[r2SCAN] Pr2SbO5F (P21/c): hole effective mass along [010] = 3.4 m₀, hole band mass in a direction inclined at 12° to [001] = 6.8 m₀, effective mass of holes at 12° to the bc-plane normal = 28 m₀
[r2SCAN+rVV10] CsSnSeS2 (P-1): effective hole mass 19° away from the [111] direction = 1.3 m₀, effective hole mass 16° away from the [01−1] direction = 3.5 m₀, effective hole mass 10° away from the [1−1−1] direction = 10 m₀
[r2SCAN+U+rVV10] Rb3NaV2Cl9 (C2/m): effective hole mass 17° away from the [101] direction = 4.1 m₀, hole effective mass along [010] = 27 m₀
[r2SCAN+rVV10] C20H26N4 (P-1): m_h* (11° from a) = 2.7 m₀, hole band mass in a direction inclined at 14° to [001] = 7.4 m₀, effective mass of holes at 8° to the ac-plane normal = 22 m₀